DFT results

With r2SCAN, we obtain for Sr4Ag2In [No. 166] a colour CIELAB (L*) of 80, a colour CIELAB (a*) of 5, a colour CIELAB (b*) of 14 and a colour CIELAB (C*) of 15.

With r2SCAN, we obtain for Y8CSe3S4 [No. 166] a unscreened plasma energy of free electrons of 3.35 eV, a lowest plasmon of 17.38 eV, a plasmonic quality −ε1/ε2 at 633 nm of 0.65, a sunlight absorbed by an opaque piece of 48 %, a daylight through a 10 nm film of 69 % and a width of hyperbolic range of 0.00 eV.